Q: What does RPBE on rescaled r²SCAN geometries give for an additional H atom in a-Ta$_{75}$Si$_{25}$ (mean over cells, without zero-point energy) (remark: the same calculation in r2SCAN missed its lab check on diffusion barriers; a learned potential made the glass)?
A: The solution energy per atom at the energetically most favourable site, relative to H$_2$(g) is -0.29 eV.

Q: What does DFT (r2SCAN) give for an additional O atom in a-Ta$_{36}$Si$_{14}$N$_{50}$ (in one cell, at the most stable site, with nearby atoms Si 1.66, Ta 2.09, Ta 2.40 Å away, without zero-point energy) (remark: not checked against measurements; a most stable site has a host atom moved to another place, and a lower one may have been missed; a learned potential made the glass)?
A: The absorption energy per atom at the most stable site relative to triplet-state O$_2$ gas is -4.14 eV.

Task: estimate the DFT (r2SCAN) result for an additional C atom in a-Al$_{60}$Ti$_{40}$ (in one cell, at the most stable site, with nearby atoms Al 2.04, Ti 2.06, Ti 2.06, Al 2.08, Ti 2.19, Ti 2.23 Å away, without zero-point energy) (remark: not checked against measurements; a learned potential made the glass).
Answer: lowest-energy-site solution energy per atom vs. diamond -1.33 eV

Q: What does RPBE on rescaled r²SCAN geometries give for an extra He atom in amorphous WSi2 (in one cell, at the most stable site, with nearby atoms Si 2.55, Si 2.64, Si 2.68, Si 2.69, Si 2.71, Si 2.73, Si 2.75, W 2.96, W 3.39, W 3.41, W 3.44, W 3.45, W 3.55, W 3.61, W 3.76 Å away, without zero-point energy) (remark: not checked against measurements; a most stable site has a host atom moved to another place, and a lower one may have been missed; a learned potential made the glass)?
A: The E$_s$ at the lowest-energy site per atom, relative to gas-phase He is 1.19 eV.

Q: What does PBEsol on rescaled r²SCAN geometries give for an additional N atom in a-Ta$_{50}$N$_{32}$O$_{18}$ (in one cell, at the most stable site, with nearby atoms Ta 2.12, Ta 2.16, Ta 2.17, Ta 2.23, Ta 2.35 Å away, without zero-point energy) (remark: not checked against measurements; a most stable site has a host atom moved to another place, and a lower one may have been missed; a learned potential made the glass)?
A: The solution energy per atom at the energetically most favourable site, relative to N$_2$(g) is -2.11 eV.

Q: What does RPBE on rescaled r²SCAN geometries give for an extra He atom in amorphous Ti42Si8N50 (mean over cells, without zero-point energy) (remark: not checked against measurements; a cell of the glass isn't fully settled; a most stable site has a host atom moved to another place, and a lower one may have been missed; a learned potential made the glass)?
A: The E$_s$ at the lowest-energy site per atom, relative to gas-phase He is 0.58 eV.

Q: What does RPBE on rescaled r²SCAN geometries give for an additional Ar atom in a-TiN (in one cell, at the most stable site, with nearby atoms Ti 2.44, Ti 2.61, Ti 2.64, N 2.69 Å away, without zero-point energy) (remark: not checked against measurements; the glass itself settled at a site, which makes this unsure; a most stable site has a host atom moved to another place, and a lower one may have been missed; a learned potential made the glass)?
A: The E$_s$ at the lowest-energy site per atom, relative to gas-phase Ar is 2.77 eV.

Q: What does RPBE on rescaled r²SCAN geometries give for an additional Ar atom in a-Ta$_4$N$_5$ (in one cell, at the most stable site, with nearby atoms Ta 2.57, N 2.67, N 2.90, N 2.92, N 2.93, Ta 2.94, Ta 3.15, Ta 3.21, Ta 3.23 Å away, without zero-point energy) (remark: not checked against measurements; a most stable site has a host atom moved to another place, and a lower one may have been missed; a learned potential made the glass)?
A: The E$_s$ at the lowest-energy site per atom, relative to gas-phase Ar is 3.13 eV.

Task: estimate the DFT (r2SCAN) result for an additional O atom in a-Ta$_{50}$N$_{32}$O$_{18}$ (in one cell, at the most stable site, with nearby atoms Ta 2.05, Ta 2.12, Ta 2.14, Ta 2.21 Å away, without zero-point energy) (remark: not checked against measurements; a most stable site has a host atom moved to another place, and a lower one may have been missed; a learned potential made the glass).
Answer: absorption energy per atom at the most stable site relative to triplet-state O$_2$ gas -4.06 eV

Task: estimate the DFT (r2SCAN) result for an additional Ar atom in a-TiSi (in one cell, at the most stable site, with nearby atoms Ti 2.58, Ti 2.60, Si 2.81, Si 2.83, Ti 3.15, Ti 3.25 Å away, without zero-point energy) (remark: not checked against measurements; a site's energy may be too low, if the glass itself settled; a most stable site has a host atom moved to another place, and a lower one may have been missed; a learned potential made the glass).
Answer: E$_s$ at the lowest-energy site per atom, relative to gas-phase Ar 3.92 eV

Q: What does DFT (r2SCAN) give for an additional N atom in a-W$_2$C (in one cell, at the most stable site, with nearby atoms W 1.99, W 2.00, W 2.01, W 2.15, W 2.22 Å away, without zero-point energy) (remark: not checked against measurements; a most stable site has a host atom moved to another place, and a lower one may have been missed; a learned potential made the glass)?
A: The solution energy per atom at the energetically most favourable site, relative to N$_2$(g) is -0.88 eV.

Q: What does RPBE on rescaled r²SCAN geometries give for an additional F atom in a-W$_4$N (in one cell, at the most stable site, with nearby atoms W 2.11, W 2.12, W 2.27 Å away, without zero-point energy) (remark: not checked against measurements; a most stable site has a host atom moved to another place, and a lower one may have been missed; a learned potential made the glass)?
A: The solution energy per atom at the energetically most favourable site, relative to F$_2$(g) is -1.73 eV.